Calculated properties

[AMSET without the carriers' screening of phonons (r2SCAN's bands fitted to HSE06's, with spin-orbit coupling)] WO3 (No. 14), temperature: 900, bands: hse06, carriers: electrons, doping: 19: AMSET-calculated electron mobility μe at 900 K = 5 cm2/V·s, second-best-axis μn at 900 K computed with AMSET = 6 cm2/V·s, Fröhlich scattering fraction for electrons in the impurity-free crystal at 900 K = 83 %, Fröhlich scattering rate for electrons in the pristine material at 900 K = 403.3 per ps, AMSET carrier mobility at an n-type doping level of 10¹⁹ cm⁻³ and T = 900 K = 5 cm2/V·s, σ (AMSET, ne = 10¹⁹ cm⁻³, T = 900 K) = 8 S/cm
[AMSET without the carriers' screening of phonons (r2SCAN's bands fitted to HSE06's, with spin-orbit coupling)] ordered SnTe0.25Se0.75 (No. 6), temperature: 900, bands: hse06, carriers: electrons, doping: 19: AMSET-calculated electron mobility μe at 900 K = 42 cm2/V·s, second-best-axis μn at 900 K computed with AMSET = 41 cm2/V·s, Fröhlich scattering fraction for electrons in the impurity-free crystal at 900 K = 87 %, Fröhlich scattering rate for electrons in the pristine material at 900 K = 115.9 per ps, AMSET carrier mobility at an n-type doping level of 10¹⁹ cm⁻³ and T = 900 K = 40 cm2/V·s, σ (AMSET, ne = 10¹⁹ cm⁻³, T = 900 K) = 65 S/cm